Calculated properties

When the (110) surface of LaB5C [P4mm] (11.8 Å film) is calculated with GGA-PBE, the calculated energy gap is 0.00 eV.

When a Mg_Ga center (site 2 of 2) in InGa2Al3N6 [P1] (1 of 4 replaced) is calculated with GGA-PBE, the calculated largest gap near EF is 1.905 eV and the calculated energy of the lowest unoccupied state relative to the highest occupied state is 0.000 eV.

We ran GGA-PBE on a (11-20) slab of NbMoN2 [P-6m2] (7.3 Å thick) (remark: doubtful: it includes the strain energy of another functional's geometry) and found that its surface energy γ is 1.78 J/m2.

When a (110) slab of CsKO [F-43m] (11.7 Å thick) is calculated with PBE+D3(BJ) (remark: doubtful: it includes the strain energy of another functional's geometry), the surface energy γ is 0.25 J/m2.

We ran GGA-PBEsol on Ga substituting for Al (site 3 of 4) in Ti2WAl9 [P4/mmm] (1 in 18) and found that its energy of substitution is -0.03 eV.

We ran GGA-PBE on a (11-20) slab of B4N2AsP [R3m] (7.4 Å thick) and found that its surface energy γ is -0.07 J/m2.

Experiment gives bulk SiO2 (hexagonal, P3121) a band gap of 8.9 eV (direct). When the (0001) surface of α-quartz SiO2 [P3121] (7.3 Å film) is calculated with HSEsol, the calculated energy gap is 5.22 eV.

When bulk PbF2 (cubic, Fm-3m) is measured, the band gap is 5.0 eV. We ran DFT-LDA on a (010) slab of α-lead(II) fluoride [Pnma] (9.6 Å thick) and found that its calculated energy gap is 4.15 eV.

When ordered NiGe0.5Si0.5 [P21/m] is calculated with DFT-LDA, the min. internuclear distance is 2.241 Å.

When ordered In0.8Al0.2P [R3m] is calculated with GGA-PBEsol, the direction-averaged hole mass mh (harmonic mean) is 0.172 m0, the isotropic shear modulus μ (Hill approximation) is 34.32 GPa, the Hill-averaged Young's modulus is 88.51 GPa, the elastic stiffness c11 is 122.6 GPa and the elastic stiffness c12 is 47.19 GPa.

We ran GGA-PBE on a two-dimensional crystal of PbSnI4 and found that its cell parameter a is 4.619 Å, its lattice parameter b is 8.003 Å, its mean nearest-neighbor separation is 3.234 Å, its thickness between the outermost atoms is 3.728 Å and its average distance d_avg from I to the 3 nearest atoms is 3.249 Å.

When a (110) slab of Cs2LiCl3 [Cmcm] (12.6 Å thick) is calculated with PBE+D3 (remark: doubtful: it includes the strain energy of another functional's geometry), the surface energy γ is 0.33 J/m2.